{"formula": "Co8PdS8", "sg": "No. 139", "case": "nickel substitutional on cobalt, 1 in 16", "xc": "BEEF-vdW", "remark": "doubtful: it includes the strain energy of another functional's geometry", "substitutional energy [eV]": 0.08}
{"formula": "LaCuCdAs2", "sg": "No. 156", "case": "magnesium substitutional on copper, 1 in 6", "xc": "HSE06", "substitutional energy [eV]": -0.39}
{"formula": "beta-V2O5", "sg": "P21/m", "case": "Ge substituting for O (site 5 of 5), 1 in 20", "xc": "rVV10", "substitutional energy [eV]": 4.14}
{"formula": "Pt7Pd", "sg": "Fm-3m", "case": "Au substituting for Pt (next to 12 Pt), 1 in 28", "xc": "optB86b-vdW", "remark": "doubtful: it includes the strain energy of another functional's geometry", "substitutional energy [eV]": 0.38}